Calculated properties

crystal; system; method; remark; mean Bader charge of the cations in cation layer 1, counted inward from the surface and averaged over the two faces [e]; mean Bader charge of the cations in cation layer 2, counted inward from the surface and averaged over the two faces [e]; mean Bader charge of the cations in cation layer 3, counted inward from the surface and averaged over the two faces [e]; mean Bader charge of the cations in cation layer 4, counted inward from the surface and averaged over the two faces [e]
a free-standing (110) film of 8 cation layers cut from tetragonal (P42/nmc) HfO2; indexed on a 3.6 × 3.6 × 5.2 Å cell, bare; r²SCAN+rVV10; "not checked against measurements; it may have no barrier to the lower form; only metastable"; 2.59; 2.66; 2.67; 2.67